DFT results

Compound & Space group & System & Functional & Remark & Calculated band gap [eV] & experiment \\
\hline
RuPt2Ni2Al5 & No. 99 & - & PBEsol+DMFT & - & 0.00 & - \\
Ag2Au2AsP3O8 & No. 6 & - & OFR2 & - & 0.00 & - \\
tetragonal BiOBr & P4/nmm & - & evGW0@PBEsol & - & 3.32 & band gap = 2.8 eV \\
Pd2Te3 (10-10) surface & No. 164 & slab thickness = 14.2 Å & HSE & - & 0.00 & - \\
ZrPd2Zn2 & P4/mbm & (101) surface, 10.6 Å film & GGA-PBEsol & - & 0.00 & - \\
GeS & No. 63 & - & r²SCAN+D3(BJ) & doubtful: the gap is so narrow that the bands may be crossed or inverted & 0.06 & GeS (orthorhombic, Pnma): band gap = 1.8 eV \\
Co3Al4 (11-20) surface & No. 160 & slab thickness = 6.8 Å & GGA-PBEsol & - & 0.00 & - \\
GaVCGe & - & ultrathin sheet & r²SCAN & - & 0.00 & - \\